crystal & symmetry & case & method & remark & result \\
\hline
gaseous Ru(CH3C(CH2)CHC(CH2)CH2)(dmpd) & - & dmpd: 2,4-dimethylpentadienyl & ωB97X-D3(BJ) & - & molecular dipole moment 1.89 D \\
isolated H⁰–Fe⁰ atom pair & - & lowest electronic state identified & scalar-relativistic r²SCAN & - & E_HOMO at R = 0.05 Å -3.56 eV; E_HOMO at R = 0.07 Å -3.42 eV; E_HOMO at R = 0.1 Å -3.15 eV; E_HOMO at R = 0.125 Å -3.31 eV; E_HOMO at R = 0.15 Å -3.34 eV; E_HOMO at R = 0.2 Å -3.45 eV \\
gas-phase dissociative ionization e⁻ + AsH2(iPr) → AsH2 + iPr⁺ + 2 e⁻ & - & - & ωB97M-V//ωB97X-D3(BJ) & not checked against measurements & minimum energy thermochemically required for the reaction at 0 K 9.67 eV \\
Ir & Fm-3m & (3 -1 1) surface plane, miscut from (100), without reconstruction & LDA on rescaled PBEsol geometries & not checked against measurements & electron work function 5.70 eV \\
the reaction CHOH* → COH* + H* on Si-terminated C49-TiSi2(021) (axes a < c < b) & - & - & r²SCAN+rVV10//rev-vdW-DF2 & not checked against measurements & surface reaction energy ΔE, each adsorbate in its own cell -0.11 eV \\
CH3CHOH* dissociation to CH2CHOH* + H* at the (110) surface of molybdenum & - & - & r²SCAN+rVV10//rev-vdW-DF2 & the same calculation in rev-vdW-DF2 missed its lab check & reaction barrier measured from the adsorbed reactant 0.37 eV \\
4H-SiC & P63mc & silicon vacancy neighboring fluorine replacing carbon, 4H polytype, charge +2, spin 3/2, on the hexagonal site of Si and the quasi-cubic site of C, about Cs symmetry, nucleus: Si with 4 C at 1.85 to 1.90 Å, 1.85 Å from the atom with the most spin, mean of 2 alike, the higher in isotropic coupling's size of 2 such & PBEsol on HSE06 geometries & a state with opposed spins is lower; not HSE06's ground state; the isotropic part lacks core polarization & isotropic hyperfine constant a(²⁹Si) 8.55 MHz; axial spin-dipolar term b of the ²⁹Si A-tensor (A∥ = a_iso + 2b) -0.12 MHz \\
diamond cubic Si & - & nickel substitutional, S = 1/2 center, net charge +1, symmetry ~C3v & r²SCAN on HSE06 geometries & sensitive to the k-mesh & summed spin population Σρ(Ni) 0.30 electrons; summed spin population Σρ(Si) 0.70 electrons \\
polar Pca2_1 ZrO2(001) slab between the Ti faces of two TiN(111) electrodes shorted together & - & abrupt monodomain MFM stack, ferroelectric of 6 cation layers, rs-TiN strained to its lattice, P with respect to cubic fluorite & HSE06 band edges on the r²SCAN+rVV10 line-up & this method missed its lab check; the film is so thin that its interfaces distort its middle & conduction-band offset from the electrode Fermi level (P away from the interface) 1.05 eV; n-type Schottky barrier with polarisation pointing towards the interface 0.76 eV; hole Schottky barrier height with polarization pointing away from the interface 4.43 eV; p-type SBH (polarization into the interface) 4.73 eV \\
amorphous InGaZnO4 (cooled at 3 K/ps) & - & O atom (bonded to 2 In and 2 Ga at 1.91 to 2.43 Å), defect-free, quenched sample 4 & HSE06 on r²SCAN geometries & such values missed their lab check; a learned potential made the glass; the sign means little, as η is near 1 & NQCC C_Q for ¹⁷O 2.71 MHz \\
β-Si3N4(0001) surface terminated with 6.0 NH2 and 6.0 NH per nm² & - & band of the N-H stretch of hydrogen-bonded NH2 bonded to Hf and Si (one mode per cell) at the reacting site after the step N-HfCl3* + NH3 → N-HfCl2(NH2)* + HCl (earlier: HfCl4 binds at N-H and loses Cl as HCl), lateral cell size 1.5 nm² & PBEsol & such values missed their lab check in r2SCAN+rVV10; the product may have lower forms & harmonic vibrational frequency 3005 cm-1 \\
amorphous indium gallium zinc oxide with an atomic ratio of In:Ga:Zn = 1:2:1 & - & O atom (bonded to 2 Ga and 1 Zn; 3.36 Å from the defect) at an O vacancy holding one H (charge +1; as H on metal; the missing O was bonded to 1 Ga and 3 Zn; nearest metals Zn at 1.7 Å, Zn at 1.9 Å, Zn at 2.1 Å, Ga at 2.7 Å and In at 3.5 Å) & r2SCAN & such values missed their lab check; a learned potential made the glass & NQCC C_Q for ¹⁷O 5.30 MHz; electric field gradient asymmetry parameter 0.67 \\
gaseous Ag(PH3) & - & name: (phosphine)silver & binary-encounter-Bethe (BEB) theory on Hartree-Fock orbitals with an ωB97M-V threshold & not checked against measurements; Hartree-Fock's electronic state may differ from DFT's & kiz (Maxwellian, Te = 2 eV) 2.4e-15 m³/s; kiz (Maxwellian, Te = 3 eV) 8.4e-15 m³/s; kiz (Maxwellian, Te = 5 eV) 2.9e-14 m³/s; kiz (Maxwellian, Te = 10 eV) 9.6e-14 m³/s \\
hydroxylated rutile SnO2(110), with 4.7 terminal OH and 4.7 bridging OH per nm², after replacing 2.3 OH per nm² by Cl & - & reaction OH(surface) + HCl(g) → Cl(surface) + H2O(g), lateral cell area of 1.29 nm² & rev-vdW-DF2//r²SCAN+rVV10 & not checked against measurements; sensitive to the slab's thickness & coverage-averaged reaction energy, 0 → this coverage -0.32 eV; mean energy change of the reaction on going from 0.8 nm⁻² to this coverage -0.30 eV \\
polar orthorhombic (Pca21) HfO2 with Zr on 25% of the cation sites, with the dopants filling adjacent cation planes in turn, normal to the polar phase's a axis & - & stress-free, Hf24Zr8O64 cell, uniform polarization reversal with the polar and spacer layers swapping roles & r²SCAN+rVV10 & this method missed its lab check; another path to the same state is lower; real films switch at far lower fields & intrinsic coercive field from max. dE/dP along the path, forward switching 17.3 MV/cm; backward-switching intrinsic Ec, from the steepest gradient of the energy–polarization path 17.4 MV/cm \\
the aqueous cleavage of the Si-N bond of Si(NH2)2(OH)-NHSiH3 (a cluster model of silicon nitride) by water (helped by ethylenediamine) & - & 3 further explicit waters, etchant at 1 mol/L, an alternative to the lowest path found, associative path & PBE0-D3(BJ)/SMD//B3LYP-D4 & this method missed its lab check; ωB97M-V's Si-N barriers are far below those from measured etch rates & maximum Gibbs energy rise from the reactants or any minimum to a later transition state at 25 °C 54.7 kJ mol⁻¹ \\
reaction Ru(cyclo[CCHCHCHCHCH])* → Ru* + cyclo[CCHCHCHCHCH]* on Ru/Si-terminated CsCl-type RuSi(110) & - & - & harmonic transition-state theory on r²SCAN+rVV10//rev-vdW-DF2 & the same calculation in rev-vdW-DF2 missed its lab check on barriers & log10 of the forward rate coefficient in s⁻¹ at 200 °C -1.8; log10 of the forward rate coefficient in s⁻¹ at 300 °C 0.7; log10 of the forward rate coefficient in s⁻¹ at 400 °C 2.5; log10(k_rev/s⁻¹) at 300 °C, per site at unit coverages 5.1 \\
NiAl & Pm-3m & under a constant hydrostatic tension of 2 GPa, in tension along [111], other stresses relaxed, stress and strain counted from the hydrostatic state & PBEsol & - & σ_true (tension, ε = 1%) 2.75 GPa; σ_true (tension, ε = 2.5%) 6.41 GPa; σ_true (tension, ε = 5%) 11.5 GPa; σ_true (tension, ε = 7.5%) 15.3 GPa; σ_true (tension, ε = 10%) 18.1 GPa \\
gaseous SeI2⁺ & - & doublet, cation of: selenium diiodide & ωB97X-D3(BJ) & - & net Hirshfeld charge on the Se atom 0.35 e; partial charge per I atom (Hirshfeld) 0.32 e; Hirshfeld spin density on Se 0.55; Hirshfeld atomic spin population of each I 0.22 \\
bare Cu(111) surface & - & methoxo(methyl)bis(methylcyclopentadienyl)hafnium adsorbed, lateral cell area: 1.48 nm² & transition-state theory on rev-vdW-DF2//r²SCAN+rVV10 & this method missed its lab check on desorption & Arrhenius activation energy of molecular desorption at 250 °C 0.82 eV; base-10 logarithm of the rate constant for desorption of the intact molecule in s⁻¹ at 150 °C 8.3; base-10 logarithm of the rate constant for desorption of the intact molecule in s⁻¹ at 250 °C 10.2; base-10 logarithm of the rate constant for desorption of the intact molecule in s⁻¹ at 350 °C 11.5; base-10 logarithm of the rate constant for desorption of the intact molecule in s⁻¹ at 450 °C 12.4 \\
isolated Cd⁰–Ta⁰ atom pair & - & state: lowest found, energy reference: free atoms & scalar-relativistic CCSD(T) & not checked against measurements & pair potential V(r) at r = 0.45 Å 5413.6 eV; pair potential V(r) at r = 0.9 Å 415.3 eV; pair potential V(r) at r = 1 Å 257.4 eV \\
the gas-phase reaction Se(CF3)Cl → SeCl + CF3 & - & - & a collision-limit estimate on PBE0-D3(BJ) & not checked against measurements & log10 of an upper bound on the high-pressure rate constant in s⁻¹ at 200 °C -7.7; log10 of an upper bound on the high-pressure rate constant in s⁻¹ at 300 °C -3.2; log10 of an upper bound on the high-pressure rate constant in s⁻¹ at 400 °C 0.0 \\
gaseous SiHClBr2 & - & name: dibromochlorosilane & ωB97X-D3(BJ) & - & Br–Si–H interatomic angle 109 °; Cl–Si–H interatomic angle 109 ° \\
lone iron (Fe) atom on free-standing monolayer h-BN with a six-atom vacancy cluster forming one ring & - & - & HSE06+rVV10 on r²SCAN+rVV10 geometries & the same calculation in r2SCAN+rVV10 missed its lab check & depth of the deepest binding site below the free-atom energy (positive if bound) 4.72 eV; ΔE_min (ref. adatom on pristine sheet) -4.73 eV \\